PBEsol run on Cu3Au-type TiZn3 finished: D(E) averaged from about 0.2 eV below to about 0.2 eV above EF = 0.776 states/eV per atom, avg. Fermi velocity vF = 3.580 10⁵ m/s
PBEsol run on CaCu2P2 (I4/mmm) finished: D(E) averaged from about 0.2 eV below to about 0.2 eV above EF = 0.343 states/eV per atom
revTPSS run on CoPdSi2 (P21), -3% isotropic strain within the (001) plane finished: D(E) averaged from about 0.2 eV below to about 0.2 eV above EF = 0.392 states/eV per atom
PBEsol run on HfNb2N3 (I4/mmm), +0.5% isotropic strain within the (110) plane finished: D(E) averaged from about 0.2 eV below to about 0.2 eV above EF = 0.413 states/eV per atom, E_strained − E_unstrained = 1.028 meV per atom, avg. in-plane stress (+ = tension) = 3.212 GPa
PBEsol run on TiVSi4 (Amm2) finished: D(E) averaged from about 0.2 eV below to about 0.2 eV above EF = 0.530 states/eV per atom
PBE run on Pt3NiAl4 (R3) (remark: doubtful) finished: D(E) averaged from about 0.2 eV below to about 0.2 eV above EF = 0.185 states/eV per atom
PBE run on beta-tin, +1.5% isotropic strain within the (001) plane finished: D(E) averaged from about 0.2 eV below to about 0.2 eV above EF = 0.517 states/eV per atom, avg. Fermi velocity vF = 12.27 10⁵ m/s, E_strained − E_unstrained = 3.254 meV per atom, avg. in-plane stress (+ = tension) = 1.252 GPa
PBEsol run on HfNbTi2Si4 (Pmmm), (100)-plane biaxial strain: +1.6%, cell clamped out of plane finished: D(E) averaged from about 0.2 eV below to about 0.2 eV above EF = 0.586 states/eV per atom, E_strained − E_unstrained = 7.187 meV per atom, avg. in-plane stress (+ = tension) = 4.835 GPa
PBEsol run on Ga2Cu (Fm-3m) finished: D(E) averaged from about 0.2 eV below to about 0.2 eV above EF = 0.307 states/eV per atom, avg. Fermi velocity vF = 12.45 10⁵ m/s
PBEsol run on zinc-blende niobium nitride finished: D(E) averaged from about 0.2 eV below to about 0.2 eV above EF = 0.679 states/eV per atom
PBEsol run on Ni3Cd3Se4 (Pm) finished: D(E) averaged from about 0.2 eV below to about 0.2 eV above EF = 0.487 states/eV per atom
PBE run on Hg2SSe (Amm2) finished: D(E) averaged from about 0.2 eV below to about 0.2 eV above EF = 0.401 states/eV per atom, avg. Fermi velocity vF = 5.296 10⁵ m/s